Computed values

Within LAK, O2SeY2 in #164 (ε_[0001] = -2%, uniaxial) is found to have a calculated band gap of 2.95 eV.
Within GW (G0W0@LDA), cubic KNbO3 (biaxially strained by +2% in the (001) plane) is found to have a calculated band gap of 2.42 eV.